formula & method & remark & Q = E_f + Em along [1-10] (E_f = 0 if no defect must form) [eV] & Q = E_f + Em along [11-1] (E_f = 0 if no defect must form) [eV] & activation energy difference relative to bulk diffusion, along the easiest direction [eV] & activation energy in the easiest direction minus the bulk value, plus the segregation energy [eV] \\
\hline
diffusion of titanium along the Σ3 (112)[1-10] symmetrical tilt grain boundary in body-centered cubic molybdenum & DFT-PBEsol & the same calculation in r2SCAN missed its lab check & 4.07 & 3.93 & -0.45 & -0.34 \\